When the band of the antisymmetric C-H stretch of CH3 bonded to Si (6 modes per cell) at the reacting site after the step O-H* + SiMe3(OEt) → O-SiMe3* + EtOH on a-SiO₂ with 4.1 surface OH sites per nm² (A_cell = 1.5 nm²) is calculated with rev-vdW-DF2 (remark: such values missed their lab check in r2SCAN+rVV10; one small patch, and a learned potential made the glass; the product may have lower forms), the harmonic freq. (intensity-weighted avg.) is 3016 cm^-1.
When the band of the twist of CH2 bonded to two C (mixed with the twist of CH2 bonded to C and Si; one mode per cell) at the reacting site after the step Si-H* + Si(nPr)Cl3 → Si-Si(nPr)Cl2* + HCl on dimerized Si(100) slab (2×1 reconstruction, one terminal H per dimer atom) (A_cell = 1.2 nm²) is calculated with r2SCAN+rVV10 (remark: the product may have lower forms), the harmonic vibrational frequency is 1317 cm^-1 and the harmonic vibrational frequency upon H-to-D isotopic substitution is 967 cm^-1.